Simulation summary

Q: What does r2SCAN + spin-orbit coupling + Boltzmann transport with a constant mean free path give for La<sub>3</sub>Pt<sub>2</sub> (space group R-3) (r2SCAN structure) (remark: the same calculation in r2SCAN missed its lab check; the mean Hall coefficient's sign depends on the scattering that is assumed)?
A: The ordinary weak-field Hall coefficient at 295 K (negative if electron-like) (field along a) is -8.48 ×10⁻¹⁰ m³/C, the ordinary weak-field Hall coefficient at 295 K (negative if electron-like) (field along c) is 0.922 ×10⁻¹⁰ m³/C and the ordinary weak-field Hall coefficient at 295 K (negative if electron-like) (averaged over directions) is -5.34 ×10⁻¹⁰ m³/C.

Task: estimate the PBEsol + Boltzmann transport with a constant relaxation time result for ZrPtSi (space group Pnma) (r2SCAN structure, axes b < a < c) (remark: the same calculation in r2SCAN missed its lab check on Hall coefficients for a constant mean free path; the mean Hall coefficient's sign depends on the scattering that is assumed).
Answer: ordinary weak-field Hall coefficient at 295 K (negative if electron-like) (field along a) -153 ×10⁻¹⁰ m³/C, ordinary weak-field Hall coefficient at 295 K (negative if electron-like) (field along b) 34.5 ×10⁻¹⁰ m³/C, ordinary weak-field Hall coefficient at 295 K (negative if electron-like) (field along c) 20.6 ×10⁻¹⁰ m³/C and ordinary weak-field Hall coefficient at 295 K (negative if electron-like) (averaged over directions) -32.7 ×10⁻¹⁰ m³/C

Q: What does HSE06 + Boltzmann transport with a constant relaxation time give for CrB-type yttrium monosilicide (r2SCAN structure, axes c < a < b) (remark: the same calculation in r2SCAN missed its lab check on Hall coefficients for a constant mean free path; so anisotropic that a polycrystal's value can lie far from the mean)?
A: The ordinary weak-field Hall coefficient at 295 K (negative if electron-like) (field along a) is 0.874 ×10⁻¹⁰ m³/C, the ordinary weak-field Hall coefficient at 295 K (negative if electron-like) (field along b) is 6.78 ×10⁻¹⁰ m³/C, the ordinary weak-field Hall coefficient at 295 K (negative if electron-like) (field along c) is 5.12 ×10⁻¹⁰ m³/C and the ordinary weak-field Hall coefficient at 295 K (negative if electron-like) (averaged over directions) is 4.26 ×10⁻¹⁰ m³/C.

Task: estimate the HSE06 + Boltzmann transport with a constant mean free path result for RbTe2O6 (space group Fd-3m) (r2SCAN structure) (remark: the same calculation in r2SCAN missed its lab check; its Fermi surface is small, so slight doping could change this greatly; the mean Hall coefficient's sign depends on the scattering that is assumed).
Answer: ordinary weak-field Hall coefficient at 295 K (negative if electron-like) 50.4 ×10⁻¹⁰ m³/C

Q: What does r2SCAN + spin-orbit coupling + Boltzmann transport with a constant relaxation time give for CaNiIn<sub>2</sub> (space group Cmcm) (r2SCAN structure, axes a < c < b) (remark: the same calculation in r2SCAN missed its lab check on Hall coefficients for a constant mean free path; a component's sign depends on the scattering that is assumed)?
A: The ordinary weak-field Hall coefficient at 295 K (negative if electron-like) (field along a) is 1.00 ×10⁻¹⁰ m³/C, the ordinary weak-field Hall coefficient at 295 K (negative if electron-like) (field along b) is 3.00 ×10⁻¹⁰ m³/C, the ordinary weak-field Hall coefficient at 295 K (negative if electron-like) (field along c) is 0.036 ×10⁻¹⁰ m³/C and the ordinary weak-field Hall coefficient at 295 K (negative if electron-like) (averaged over directions) is 1.35 ×10⁻¹⁰ m³/C.

Q: What does r2SCAN + Boltzmann transport with a constant mean free path give for Rh<sub>5</sub>B<sub>4</sub> (space group P6<sub>3</sub>/mmc) (r2SCAN structure) (remark: this method missed its lab check; a component's sign depends on the scattering that is assumed)?
A: The ordinary weak-field Hall coefficient at 295 K (negative if electron-like) (field along a) is 3.60 ×10⁻¹⁰ m³/C, the ordinary weak-field Hall coefficient at 295 K (negative if electron-like) (field along c) is 0.564 ×10⁻¹⁰ m³/C and the ordinary weak-field Hall coefficient at 295 K (negative if electron-like) (averaged over directions) is 2.59 ×10⁻¹⁰ m³/C.

Task: estimate the LAK + Boltzmann transport with a constant relaxation time result for La3Pt4Zn4 (space group Immm) (r2SCAN structure, axes a < b < c) (remark: the same calculation in r2SCAN missed its lab check on Hall coefficients for a constant mean free path; the mean Hall coefficient's sign depends on the scattering that is assumed; so anisotropic that a polycrystal's value can lie far from the mean).
Answer: ordinary weak-field Hall coefficient at 295 K (negative if electron-like) (field along a) 5.88 ×10⁻¹⁰ m³/C, ordinary weak-field Hall coefficient at 295 K (negative if electron-like) (field along b) -0.967 ×10⁻¹⁰ m³/C, ordinary weak-field Hall coefficient at 295 K (negative if electron-like) (field along c) -0.404 ×10⁻¹⁰ m³/C and ordinary weak-field Hall coefficient at 295 K (negative if electron-like) (averaged over directions) 1.50 ×10⁻¹⁰ m³/C

Q: What does HSE06 + Boltzmann transport with a constant relaxation time give for AgSbTe2 (space group P4/mmm) (r2SCAN structure) (remark: the same calculation in r2SCAN missed its lab check on Hall coefficients for a constant mean free path; without dispersion, so weakly bound layers or chains may lie too far apart; the lattice has imaginary phonons at 295 K in one or more functionals; the mean Hall coefficient's sign depends on the scattering that is assumed; may not be converged)?
A: The ordinary weak-field Hall coefficient at 295 K (negative if electron-like) (field along a) is -1.57 ×10⁻¹⁰ m³/C, the ordinary weak-field Hall coefficient at 295 K (negative if electron-like) (field along c) is -2.22 ×10⁻¹⁰ m³/C and the ordinary weak-field Hall coefficient at 295 K (negative if electron-like) (averaged over directions) is -1.79 ×10⁻¹⁰ m³/C.

Task: estimate the LAK + Boltzmann transport with a constant mean free path result for molybdenum ditelluride (space group P2<sub>1</sub>/m) (r2SCAN structure, axes b < a < c) (remark: the same calculation in r2SCAN missed its lab check; without dispersion, so weakly bound layers or chains may lie too far apart; its Fermi surface is small, so slight doping could change this greatly; so anisotropic that a polycrystal's value can lie far from the mean).
Answer: ordinary weak-field Hall coefficient at 295 K (negative if electron-like) (averaged over directions) -70.2 ×10⁻¹⁰ m³/C

Task: estimate the HSE06 + Boltzmann transport with a constant mean free path result for Nb5Ni4P4 (space group I4/m) (r2SCAN structure) (remark: the same calculation in r2SCAN missed its lab check; a component's sign depends on the scattering that is assumed).
Answer: ordinary weak-field Hall coefficient at 295 K (negative if electron-like) (field along a) 2.40 ×10⁻¹⁰ m³/C, ordinary weak-field Hall coefficient at 295 K (negative if electron-like) (field along c) 4.10 ×10⁻¹⁰ m³/C and ordinary weak-field Hall coefficient at 295 K (negative if electron-like) (averaged over directions) 2.96 ×10⁻¹⁰ m³/C

Q: What does HSE06 + Boltzmann transport with a constant mean free path give for CaRh<sub>2</sub>Ge<sub>2</sub> (space group I4/mmm) (r2SCAN structure) (remark: the same calculation in r2SCAN missed its lab check; the mean Hall coefficient's sign depends on the scattering that is assumed)?
A: The ordinary weak-field Hall coefficient at 295 K (negative if electron-like) (field along a) is 2.35 ×10⁻¹⁰ m³/C, the ordinary weak-field Hall coefficient at 295 K (negative if electron-like) (field along c) is -3.16 ×10⁻¹⁰ m³/C and the ordinary weak-field Hall coefficient at 295 K (negative if electron-like) (averaged over directions) is 0.513 ×10⁻¹⁰ m³/C.

Task: estimate the PBEsol + Boltzmann transport with a constant relaxation time result for AlB2-type titanium diboride (r2SCAN structure) (remark: the same calculation in r2SCAN missed its lab check on Hall coefficients for a constant mean free path).
Answer: ordinary weak-field Hall coefficient at 295 K (negative if electron-like) (field along a) -32.0 ×10⁻¹⁰ m³/C, ordinary weak-field Hall coefficient at 295 K (negative if electron-like) (field along c) -21.9 ×10⁻¹⁰ m³/C and ordinary weak-field Hall coefficient at 295 K (negative if electron-like) (averaged over directions) -28.6 ×10⁻¹⁰ m³/C